DFT results

1. LiPrO$_2$ (P2$_1$/c): r2SCAN static relative permittivity ε$_s$ entering the polaron model 16.9
2. L-antimony(III) oxide fluoride: r2SCAN static relative permittivity ε$_s$ entering the polaron model 20.5
3. NaBa$_8$Sb$_7$O$_{24}$ (I$\bar{4}$m2): r²SCAN+rVV10 static relative permittivity ε$_s$ entering the polaron model 37.3, mean longitudinal optical phonon energy ħω_LO 48 meV